formula	system	method	remark	²H quadrupolar coupling constant (C_Q) [MHz]	quadrupolar asymmetry parameter η_Q
InGaZnO4 (amorphous, low density, 5.53 g/cm³)	H atom (neighbours Ga at 1.60 Å (which has 3 O), In at 2.15 Å (5 O); nearest O at 2.61 and 2.71 Å) at an O vacancy holding one H (charge +1; as H on metal; the missing O was bonded to 1 In and 2 Ga; nearest metals Ga at 1.7 Å, In at 2.2 Å, Ga at 2.5 Å, Zn at 3.0 Å and Ga at 3.5 Å)	LAK on r2SCAN geometries	such values missed their lab check, which had only other elements; a learned potential made the glass	0.074	0.20
amorphous In-Ga-Zn-O (In:Ga:Zn = 2:1:2)	H atom (neighbours Ga at 1.57 Å (which has 3 O); nearest O at 2.52 and 2.76 Å) at an O vacancy holding one H (charge +1; as H on metal; the missing O was bonded to 3 In and 1 Ga; nearest metals Ga at 1.8 Å, In at 2.4 Å, In at 2.5 Å, In at 2.5 Å and Ga at 3.6 Å)	HSE06 on r2SCAN geometries	such values missed their lab check, which had only other elements; a learned potential made the glass	0.074	0.00
amorphous In-Ga-Zn oxide (In:Ga:Zn = 4:2:3)	H atom (neighbours In at 1.87 Å (which has 5 O), In at 1.93 Å (5 O); nearest O at 2.35 and 2.52 Å) at interstitial H (charge -1; as H on metal; nearest metals In at 1.9 Å, In at 1.9 Å, Ga at 2.8 Å, Ga at 2.9 Å and In at 3.2 Å)	LAK on r2SCAN geometries	such values missed their lab check, which had only other elements; a learned potential made the glass; usually not the lowest form at this charge	0.074	0.06
amorphous In-Zn oxide (In:Zn = 1:2)	H atom (of a hydroxyl; nearest O at 0.970 and 2.38 Å; its O has Zn at 2.04 Å (which has 4 O), Zn at 2.06 Å (3 O), Zn at 2.10 Å (5 O)) at interstitial H (charge -1; as a hydroxyl; nearest metals Zn at 2.5 Å, Zn at 2.5 Å, Zn at 2.6 Å, Zn at 2.6 Å and In at 2.7 Å)	r2SCAN meta-GGA	such values missed their lab check, which had only other elements; a learned potential made the glass; it may ionize in a larger cell; metals trap two of the electrons, and in HSE06 such forms are almost never as stable as charge +1	0.287	0.01
amorphous indium gallium oxide with an atomic In:Ga ratio of 2:1	H atom (neighbours Ga at 1.81 Å (which has 5 O), In at 1.83 Å (4 O); nearest O at 2.46 and 2.52 Å) at interstitial H (charge -1; as H on metal; nearest metals Ga at 1.8 Å, In at 1.8 Å, In at 2.9 Å, Ga at 3.0 Å and Ga at 3.3 Å)	LAK on r2SCAN geometries	such values missed their lab check, which had only other elements; a learned potential made the glass; usually not the lowest form at this charge	0.070	0.15
amorphous In-Ga-Zn oxide (In:Ga:Zn = 1:1:4)	H atom (neighbours Zn at 1.63 Å (which has 3 O), Zn at 1.98 Å (4 O); nearest O at 2.72 and 2.72 Å) at interstitial H (charge -1; as H on metal; nearest metals Zn at 1.6 Å, Zn at 2.0 Å, Zn at 2.5 Å, Zn at 2.7 Å and Zn at 3.1 Å)	LAK on r2SCAN geometries	such values missed their lab check, which had only other elements; a learned potential made the glass; usually not the lowest form at this charge	0.055	0.31
amorphous In-Ga oxide (In:Ga = 1:1)	H atom (of a hydroxyl; nearest O at 0.976 and 2.07 Å; its O has In at 2.24 Å (which has 6 O), In at 2.28 Å (5 O), In at 2.29 Å (6 O)) at interstitial H (charge -1; as a hydroxyl; nearest metals In at 2.6 Å, In at 2.7 Å, Ga at 2.8 Å, In at 2.8 Å and In at 3.0 Å)	HSE06 on r2SCAN geometries	such values missed their lab check, which had only other elements; a learned potential made the glass; the structure isn't a minimum in HSE06; metals trap two of the electrons, and in HSE06 such forms are almost never as stable as charge +1; includes a lasting rearrangement of the glass	0.267	0.02
amorphous gallium zinc oxide with an atomic Ga:Zn ratio of 2:1	H atom (of a hydroxyl; nearest O at 1.017 and 1.59 Å; its O has Zn at 1.91 Å (which has 4 O), Zn at 1.95 Å (4 O), Zn at 2.07 Å (4 O)) at interstitial H (charge +1; as a hydroxyl; nearest metals Zn at 2.2 Å, Zn at 2.4 Å, Zn at 2.5 Å, Ga at 2.7 Å and Zn at 2.9 Å)	LAK on r2SCAN geometries	such values missed their lab check, which had only other elements; a learned potential made the glass	0.155	0.05